{"compound": "a free-standing (110) film of 5 cation layers cut from cubic (Fm-3m) HfO2", "system": "bare, held to its symmetry", "method": "HSE06 on r2SCAN+rVV10 geometries", "remark": "not checked against measurements; keeps its phase only while its symmetry is held", "surface formation energy (mean of both faces) [J/m2]": 1.6, "relative energy with the bulk monoclinic (P21/c) phase set to zero [meV per cation]": 955.5, "abs. face-to-face vacuum-level offset [eV]": 0.00}
{"compound": "a free-standing (-111) film of 5 cation layers cut from monoclinic (P21/c) ZrO2", "system": "at -3% biaxial strain, bare", "method": "PBEsol on r2SCAN+rVV10 geometries", "remark": "not checked against measurements", "surface formation energy (mean of both faces, relative to the equally strained crystal) [J/m2]": 1.0, "ΔE vs. unstrained bulk m-phase (P21/c) [meV per cation]": 323.0, "E_rel of the parent bulk at equal strain (ref. unstrained bulk m-phase, P21/c) [meV per cation]": 70.1, "abs. face-to-face vacuum-level offset [eV]": 0.00}